Simulation summary

Q: What does r2SCAN meta-GGA give for KIn2Cl3 (space group Immm) (remark: without LO-TO splitting)?
A: The highest-frequency Γ mode without LO–TO splitting is 143 cm⁻¹.

Q: What does PET-OMat-S+D3(BJ) (machine-learned potential) give for BiSbSe3 (space group Cm) (remark: without LO-TO splitting)?
A: The highest-frequency Γ mode without LO–TO splitting is 194 cm⁻¹.